Calculations on HfCl4 adsorbed on a full inhibitor layer of 3-hexyne (bound by hexyne → C6H9* + ½ H2; 2.7 per nm²) on Cu (111), bare (1.48 nm² surface unit cell) with r2SCAN+rVV10 (remark: the inhibitors move aside, over an unknown barrier) yield a shortest distance from the molecule's Cl to the surface's Cu of 2.57 Å, a shortest distance from the molecule's Hf to an inhibitor's C of 2.31 Å, a height of the precursor's Hf above the undisturbed layer's top heavy atom of 0.2 Å and a net Bader charge of the adsorbed molecule of -0.20 e.